Compound, Space group, System, Method, Remark, Result
BaGe2, Pnma, "Si substituting for Ge (site 1 of 3), 1 in 32", SevenNet-l3i5 (machine-learned potential), -, substitution energy 0.3 eV
scheelite-type calcium molybdate, -, "substitutional tantalum impurity at the molybdenum site, on 1 of 8 sublattice sites", HSE06, doubtful: it includes the strain energy of another functional's geometry, substitution energy 0.4 eV
CoInNiSb (100), P2₁, 4.9 Å thick layer, PBEsol, -, vacuum work function 4.5 eV
manganese aluminum (MnAl), P4/mmm, "substitutional lead impurity at the aluminum site, on 1 of 16 sublattice sites", BEEF-vdW, -, density of electronic states g(E) within roughly 0.4 eV on either side of the Fermi level 0.576 states/eV per atom; DOS spin polarization near E_F -41.48 %; total spin moment per cell 36.9 Bohr magnetons; max. atomic spin moment m_s 2.354 Bohr magnetons
ordered Zr₀.₅Ti₀.₅PtSi, Pmc2₁, -, LDA (VWN), -, calculated electronic band gap 0.0 eV
GeIn₃Sr₂Zn₄, C222, "substitutional mercury impurity at the zinc site (site 2 of 3), on 1 of 12 sublattice sites", r²SCAN+SOC, -, substitution energy -0.2 eV
CsNaLi4Bi2, P3m1, -, PBEsol+SOC, -, calculated electronic band gap 0.0 eV
CdPb₂Se₄Sn, P2/m, "neutral selenium on the cadmium site, 32-atom supercell, referenced to the pure elements", PBEsol, doubtful, formation energy E_f 1.9 eV
lead metastannate (PbSnO₃), R3̄, "(112̄0) facet, 8.2 Å thick layer", PBEsol, -, IP 6.2 eV
Ta₃W₅, Im3̄m, -, r²SCAN+D3(BJ)-ATM+SOC, -, density of electronic states g(E) within roughly 0.4 eV on either side of the Fermi level 0.537 states/eV per atom; mixing energy relative to W and Ta in the Im3̄m structure -104.3 meV/atom
AuPdPtTi (100), I4̄m2, 3.9 Å thick layer, HSE06, -, density of electronic states g(E) within roughly 0.2 eV on either side of the Fermi level 0.715 states/eV per atom
Ba₃O₉ScTa₂, P3̄m1, -, HSE06, -, density of electronic states g(E) within roughly 0.4 eV on either side of the Fermi level 0.181 states/eV per atom
V6SnGe, Pm-3, -, r²SCAN+D3(BJ), -, density of electronic states g(E) within roughly 0.4 eV on either side of the Fermi level 1.233 states/eV per atom
W3Mo2S6Se4, Cm, "sheet, 1 layer", rVV10, -, calculated minimum vertical band gap 1.590 eV
O₈SiSrV₂ (101̄0), P3̄, 13.8 Å thick layer, r2SCAN, -, electron affinity 5.5 eV
GeTe₂Y₃, Immm, "neutral tellurium-site vacancy, 30-atom simulation cell", r²SCAN+SOC, -, density of electronic states g(E) within roughly 0.4 eV on either side of the Fermi level 0.356 states/eV per atom
Hf₃S₄Te₂, P3m1, "neutral hafnium-site vacancy (site 1 of 3), 36-atom simulation cell", r²SCAN+D3(BJ), "doubtful: the cell, or its vacuum, may be too small for this result", density of electronic states g(E) within roughly 0.4 eV on either side of the Fermi level 0.154 states/eV per atom
Cr₂O₇Si₂, C2/m, -, PBEsol+DMFT, not the ground state, max. long-lived d moment (PM state) 2.953 Bohr magnetons; maximum short-time (τ = 0) d-shell moment 3.076 Bohr magnetons
Al₄CoCuRu₂, P4mm, -, PBEsol, -, bulk modulus K 183 GPa
CaMo2O4, Cmcm, -, r²SCAN+D3(BJ), -, density of electronic states g(E) within roughly 0.4 eV on either side of the Fermi level 0.279 states/eV per atom
Mo₂Ta₃, I4/mmm, "substitutional lead impurity at the molybdenum site, on 1 of 10 sublattice sites", PBEsol, -, substitution energy 1.8 eV
PdSiW, Pnma, -, r2SCAN, doubtful: it relaxed to a cell whose proportions differ from the given one's by over 8%, V/N 15 Å3/atom
Sr4TaTi3O12, Im-3m, "neutral O interstitial, 40-atom cell, from the pure elements", HSE06, doubtful: it includes the strain energy of another functional's geometry, formation energy E_f -0.6 eV
Au₃InPd, Cmcm, -, PBEsol, -, enthalpy of formation -0.2 eV per atom